When tetragonal Mg7Pt8Tl intermetallic [P4/mmm] is calculated with DFT-r2SCAN, the D_calc is 12.70 g/cm3, the crystal binding energy relative to isolated atoms is 4.51 eV per atom and the DOS at the Fermi level is 0.201 per eV per atom.

We ran DFT-r2SCAN on Au12As [R-3] and found that its shear modulus of elasticity is 16 GPa and its Young's modulus E is 46 GPa.

When hexagonal sodium beryllium phosphide NaBeP [P6_3/mmc] is calculated with the study of doping limits (r2SCAN+rVV10, against HSE06's band edges), the p-type pinning energy relative to the VBM is -0.38 eV and the depth of the n-type pinning level below the bottom of the conduction band is -0.60 eV.

We ran DFT-r2SCAN on orthorhombic Ba6F17Li4Mg2N [Cmmm] and found that its shear modulus of elasticity is 45 GPa and its Young's modulus E is 114 GPa.

When monoclinic OsP4Si2 [Pc] is calculated with DD-r2SCANH with spin-orbit coupling, the calculated bandgap energy is 1.32 eV.

When trigonal rubidium thallium vanadium oxide RbTl3V2O7 [P3m1] is calculated with DFT-HSE06, the calculated bandgap energy is 3.28 eV.

When tetragonal W2Ir7Tl intermetallic [I4/mmm] is calculated with DFT-r2SCAN, the D_calc is 19.39 g/cm3, the energy relative to competing phases is 128 meV atom⁻¹, the crystal binding energy relative to isolated atoms is 6.96 eV per atom and the DOS at the Fermi level is 0.55 per eV per atom.

We ran DFT-r2SCAN on hexagonal ordered Hf0.5Ti0.5WC2 [P6_3mc] and found that its shear modulus of elasticity is 232 GPa and its Young's modulus E is 561 GPa.

When the (010) surface of monoclinic Co5CuKLi8O20Si5 [Cc] is calculated with r2SCAN+U (remark: with the H2O split), the ΔE_ads(H2O) at a metal/metalloid cation site is -1.93 eV and the CO adsorption energy minus H2O adsorption energy on a metal/metalloid cation is -0.37 eV.

When the point defect H(i) in orthorhombic CoNi2 intermetallic [Immm] is calculated with DFT-r2SCAN (remark: in a cell of 15 atoms), the H binding energy (one added atom) is -0.24 eV and the effective volume of one added hydrogen atom is 2.4 Å³.

We ran r2SCAN+U on monoclinic lithium iron oxide Li7Fe11O20 [C2/m] and found that its calculated bandgap energy is 1.53 eV.

We ran r2SCAN+rVV10 on the neutral point defect Vac(O) in orthorhombic aluminum vanadate [Cmcm] (at the O-rich extreme) and found that its formation energy E_f is 5.08 eV.

We ran DFT-r2SCAN on IrPd6Pt18Cu7 [R32] and found that its shear modulus of elasticity is 73 GPa and its Young's modulus E is 198 GPa.

We ran DFT-r2SCAN on monoclinic bismuth vanadate [P2_1/c] and found that its D_calc is 6.05 g/cm3 and its crystal binding energy relative to isolated atoms is 5.15 eV per atom. When BiVO4 (pucherite, Pbcn) is measured, the density is 6.57 g/cm³ (calculated from X-ray cell).

When the (001) surface of monoclinic Ag2CdS2Se2Sn [C2] is calculated with r2SCAN+rVV10 (remark: on (001), with the saddle 0.78 eV below the gas), the activation energy for H2S dissociation from the gas phase (this run's DFT functional) is 0.00 eV.

We ran DFT-r2SCAN on orthorhombic lutetium beryllium aluminum oxide LuBeAlO4 [Pnma] and found that its shear modulus of elasticity is 98 GPa and its Young's modulus E is 253 GPa.